Calculated properties

Ba6Ga2O [P21/c], Cs substituting for Ba (site 1 of 3), 1 in 24 | PET-OMat-S (machine-learned potential) | substitutional energy 0.89 eV
Ti2ZnN MAX phase, Al-on-Zn substitution, 1 in 8 | HSE06 hybrid DFT | substitutional energy -0.70 eV
silver(II) sulfate [I-4], N-on-O substitution, 1 in 16 | r2SCAN meta-GGA | electronic density of states near the Fermi level (within about 0.4 eV) 0.314 states/eV per atom
infinite-layer CaCuO2, neutral native O interstitial, 32-atom cell, from the pure elements | HSE06 hybrid DFT (remark: doubtful: it includes the strain energy of another functional's geometry) | E_form 1.91 eV
Cs4HgP2(11-20) [R-3m], 9.2 Å film | vdW-DF3-opt2 | VBM depth below vacuum 2.61 eV
Zn3CdSTe3 [R3m] | DFT-LDA (remark: doubtful: it includes the strain energy of another functional's geometry) | mixing energy relative to Cd4STe3 and Zn4STe3 in the P-43m structure 9.899 meV/atom
ScAlN2 [P4/nmm], (100) surface, 12.3 Å film | HSE06 hybrid DFT | theoretical smallest valence-to-conduction band gap at the same k-point 1.771 eV
MgV2P2O10 [C2/m], neutral O vacancy (site 1 of 4), 30-atom cell | vdW-DF-cx | M_tot per cell 6 Bohr magnetons | maximum site-projected spin moment 2.304 Bohr magnetons